Computed values

crystal	symmetry	case	functional	Bader charge of He [e]	Bader volume of He [Å³]
TiC	Fm-3m, cubic	He bound to the Ti vacancy, 5 Ti and 14 C around the He atom, C of the host moved out of lattice position	r²SCAN	-0.10	5.8
Mo3Al	Pm-3n	He migration by the interstitial mechanism, at the highest saddle for diffusion in three dimensions, He next to 3 Mo and 1 Al	r²SCAN	-0.21	3.7